Computed values

Q: What does rVV10 give for C12H11Cl3CoN6 [P-1] (at 2 GPa)?
A: The lowest optical phonon at the zone centre (negative if imaginary) is 23.32 cm⁻¹.

Q: What does PBEsol give for Fe<sub>14</sub>AlGe [Cmmm, No. 65]?
A: The lowest optical phonon at the zone centre (negative if imaginary) is 89.19 cm⁻¹.

Task: estimate the PET-OMAD-S (machine-learned potential) result for Al<sub>6</sub>N<sub>5</sub>Sb [R3, No. 146].
Answer: lowest optical phonon at the zone centre (negative if imaginary) 129.7 cm⁻¹

Task: estimate the r2SCAN+D3(BJ) result for C<sub>2</sub>H<sub>6</sub>Cl<sub>2</sub>SO [P2<sub>1</sub>, No. 4] (at 2 GPa).
Answer: lowest optical phonon at the zone centre (negative if imaginary) 47.94 cm⁻¹

Task: estimate the MACE-MPA-0 (machine-learned potential) result for PbTiH<sub>4</sub> [R-3m, No. 166].
Answer: lowest optical phonon at the zone centre (negative if imaginary) -34.71 cm⁻¹

Task: estimate the PBEsol result for Ba2Ag2Pd2Sb3 [I-4m2].
Answer: lowest optical phonon at the zone centre (negative if imaginary) 45.69 cm⁻¹

Task: estimate the HSE06 result for YLuIn2Al4 [P4/mmm].
Answer: lowest optical phonon at the zone centre (negative if imaginary) 82.20 cm⁻¹

Q: What does PET-OMAD-S (machine-learned potential) give for Zn<sub>3</sub>SeTe<sub>2</sub> [C222, No. 21]?
A: The lowest optical phonon at the zone centre (negative if imaginary) is 48.49 cm⁻¹.

Q: What does HSE06 give for CaIn<sub>2</sub>Pb [P4/mmm, No. 123]?
A: The lowest optical phonon at the zone centre (negative if imaginary) is 50.56 cm⁻¹.

Q: What does MACE-MPA-0 (machine-learned potential) give for ScMg<sub>3</sub>AlO<sub>6</sub> [R3m, No. 160]?
A: The lowest optical phonon at the zone centre (negative if imaginary) is 82.78 cm⁻¹.

Task: estimate the PET-MAD-S 1.6+D3(BJ) (machine-learned potential) result for BeMg<sub>3</sub>S<sub>2</sub>Se<sub>2</sub> [R3m, No. 160].
Answer: lowest optical phonon at the zone centre (negative if imaginary) 45.28 cm⁻¹

Task: estimate the PBEsol result for Ba2TlPCl2 [P-6m2] (-2.25% uniaxial strain along [1-100], other dimensions held).
Answer: lowest optical phonon at the zone centre (negative if imaginary) 28.41 cm⁻¹